We ran DFT-HSE06 on Hf3 N4 Zr2(110) (space group C2/m, monoclinic) (12.1-Å-thick slab) and found that its mean density of states in a window of roughly ±0.2 eV centred on EF is 0.350 states/eV per atom.
When a neutral Bi-on-Mg antisite defect (BiMg) in Bi1 Mg2 Na3 O6 (space group C2/m, monoclinic) (36-atom supercell) is calculated with DD-r2SCANH, the calculated energy gap between occupied and unoccupied states is 2.256 eV, the total magnetic moment per cell is 1 μ_B and the maximum atom-resolved spin moment is 0.171 μ_B.
We ran DFT-r2SCAN on As1 La2 P1 (space group R3̄m, rhombohedral) and found that its formation energy from the elements is -1.84 eV/atom.
We ran optPBE-vdW on a neutral Ga-on-La antisite defect (GaLa) in Ga3 In1 La2 Ni4 (space group P4̄m2, tetragonal) (30 atoms per supercell, pure elements as reference) (remark: doubtful: it includes the strain energy of another functional's geometry) and found that its ΔEf is 2.83 eV.
When B2 Co5 Si1 (space group Fmmm, orthorhombic) is calculated with DFT-HSE06 (remark: doubtful: the cells may be in different spin or electronic states, so their differences needn't come from the stated change), the mean density of states in a window of roughly ±0.4 eV centred on EF is 0.204 states/eV per atom, the spin polarization near the Fermi level is -10.73 % and the maximum atom-resolved spin moment is 1.551 μ_B.
We ran HISS on C5 Hf1 Ti4(110) (space group C2/m, monoclinic) (8.8-Å-thick slab) and found that its work function φ is 4.05 eV.
When Ba2 P2 Sn1 (space group P2₁/c, monoclinic) is calculated with DFT-HSE06, the calculated bandgap energy is 0.82 eV.
When a (001) surface slab of Co1 Ni2 (roughly 10 angstroms thick) is calculated with DFT-HSE06, the work function φ is 4.49 eV.
We ran r2SCAN+SOC on an In-on-Nb substitution (InNb) in Cs2 F5 Nb1 O1 Rb1 (space group I4mm, tetragonal) (1 out of 4) (remark: doubtful: a missing or small moment may come from starting with too little spin, or none) and found that its substitutional energy is 1.13 eV.
We ran BLYP on Zr substituting for Y in YScAl2N4 (space group R3m) (1 in 4) (remark: doubtful: it includes the strain energy of another functional's geometry) and found that its substitutional energy is -0.49 eV.
When Ir2 Sn1 Sr2 (space group C2/c, monoclinic) is calculated with DFT-PBEsol, the mean density of states in a window of roughly ±0.2 eV centred on EF is 0.282 states/eV per atom, the GH is 35.99 GPa, the polycrystalline Young's modulus (Hill) is 93.71 GPa, the ν_VRH is 0.302, the polycrystalline longitudinal sound velocity is 3.684 km/s and the aggregate shear-wave velocity VS is 1.963 km/s.
When a neutral Sb-on-S antisite defect (SbS) (site 1 of 2) in S2 Sb6 Se3 Te4 (space group P1, triclinic) (30 atoms per supercell, pure elements as reference) is calculated with HSE06+D3(BJ) (remark: doubtful: it includes the strain energy of another functional's geometry), the ΔEf is 1.23 eV.
When a Re-on-Ga substitution (ReGa) in TlSe-type InGaTe₂ (space group I4/mcm, tetragonal) (1 out of 8) is calculated with PET-OMAD-S (machine-learned potential), the substitutional energy is 3.65 eV.
We ran HISS+SOC on Ba1 F1 Mg1 P1(100) (space group P4/nmm, tetragonal) (8.6-Å-thick slab) (remark: doubtful: it includes the strain energy of another functional's geometry) and found that its surface energy per unit area is 0.83 J/m2.
We ran DFT (LDA) on the (100) surface of Zr3GeO (space group Cmcm) (3.5 Å film) and found that its mean density of states in a window of roughly ±0.2 eV centred on EF is 0.699 states/eV per atom.
When the (101) surface of Rh4CuAl5 (space group P4/mmm) (11.6 Å film) is calculated with DFT-HSE06 (remark: doubtful: it includes the strain energy of another functional's geometry), the surface energy per unit area is 2.64 J/m2.